First-principles data

Compound & Symmetry & Case & Functional & Remark & Relative energy vs. P3m1 ordering [meV per atom] \\
\hline
cadmium zinc oxide CdZnO$_2$ & P1 & - & DFT (PBE) & doubtful: it includes the strain energy of another functional's geometry & -20.31 \\
Sn2SSe3 & P-3m1 & P-3m1 order with 25% unlike pairs & DFT-LDA & - & 0.264 \\
Mo2SSe3 & P-6m2 & - & DFT (r2SCAN) & doubtful: it includes the strain energy of another functional's geometry & 2.502 \\
MoSSe & P6$_3$mc & - & DFT (PBEsol) & doubtful: it includes the strain energy of another functional's geometry & -4.393 \\
W$_2$SSe$_3$ & P$\bar{3}$m1 & - & WC & doubtful: it includes the strain energy of another functional's geometry & 0.965 \\
titanium tungsten aluminum carbide TiW$_3$Al$_2$C$_2$ & P$\bar{6}$m2 & - & DFT (PBE) & doubtful: it includes the strain energy of another functional's geometry & 16.93 \\
Mo$_2$S$_3$Se & P$\bar{3}$m1 & P$\bar{3}$m1 ordering, 20% unlike pairs & GFN1-xTB (tight binding) & doubtful: it relaxed to a cell whose proportions differ from the given one's by over 8% & 1.611 \\
W$_2$S$_3$Se & P$\bar{3}$m1 & P$\bar{3}$m1 ordering, 20% unlike pairs & GFN1-xTB (tight binding) & - & 1.401 \\
zirconium niobium nitride ZrNbN$_2$ & P$\bar{3}$m1 & - & LAK & doubtful: it includes the strain energy of another functional's geometry & 12.67 \\
ruthenium cobalt platinum silicide RuCoPtSi$_6$ & P$\bar{3}$m1 & P$\bar{3}$m1 ordering, 0% unlike pairs & revPBE & doubtful: it includes the strain energy of another functional's geometry & 10.50 \\